Simulation summary

Q: What does r2SCAN on r2SCAN+rVV10 geometries give for a C atom (bonded to 3 H and N; one of 2 alike) of intact adsorbed SiMe3(NMe2) on bare, unpassivated (101) surface of the anatase polymorph of TiO₂ (θ = 0.86 nm⁻²)?
A: The ground-state Bader charge of C is 0.32 e, the Bader charge on C in the core-hole state, including the charge of the hole is -0.81 e, the extra electrons in the adsorbate's Bader volumes with the core hole relative to the ground state (overestimate of charge transfer) is 0.13 and the full span of initial-state C 1s XPS shifts within the set of like atoms (highest − lowest) is 0.23 eV.

Task: estimate the r2SCAN result for an N dangling bond (backed by three Si) with S in place of the N near the interface of Si3N4 on Si(111) (5.1 Å into the amorphous Si3N4 from interface 1) (remark: one site in one model; shallow levels aren't counted).
Answer: defect charge stable across the Si bandgap 0.00 e

Q: What does HSE06 on r2SCAN geometries give for an O atom (bonded to 5 Zn; to 4 Zn without the defect; 2.98 Å from the defect) at an O vacancy (charge +2; the missing O was bonded to 4 Zn; nearest metals Zn at 2.1 Å, Zn at 2.4 Å, Zn at 2.5 Å, Zn at 3.1 Å and Zn at 3.2 Å) in amorphous ternary oxide containing indium and zinc in a mole ratio of 1 to 5 (remark: such values missed their lab check; a learned potential made the glass; includes a lasting rearrangement of the glass)?
A: The ¹⁷O C_Q is -1.30 MHz.

Q: What does r2SCAN+rVV10 give for a slab model of the orthorhombic Pca21 HfO₂ (100) surface (free-standing, 6 cation layers) (polar axis ∥ c, uncapped, 1×2 cell, Hf-site Nd doping in the first subsurface cation plane, 2 Nd and 1 O vacancy per 51 Å²) (remark: not checked against measurements; the doped film is only metastable)?
A: The solution energy of Nd taking up hexagonal Nd₂O₃ and giving off monoclinic HfO₂ is 0.657 eV per Nd and the Δ(E_vac,near − E_vac,far) on doping (faces near to and far from the dopants) is -0.96 eV.